We ran r2SCAN+rVV10 on a parallel bilayer of Bi2Te3 with its upper layer shifted 7/12 of the cell's long diagonal from AbCaB BcAbC stacking (sites lettered from the bottom, anions in capitals, AbCaB CaBcA is at 1/3) (remark: not checked against measurements) and found that its energy relative to AbCaB CaBcA stacking is 35.40 meV per unit cell and its interlayer spacing d (between the facing atomic planes) is 3.277 angstrom.